MoOF(a) → MoF(a) + O(a) on the Mo(111) facet / rev-vdW-DF2 / Mo-O bond length in the transition state (breaking bond): 2.96 Å / ν‡ (magnitude of the imaginary frequency, fixed slab): 98 1/cm / net adsorbate charge at the transition state from Bader analysis: -1.47 e / ΔE_ZPE‡ for the forward reaction: -0.03 eV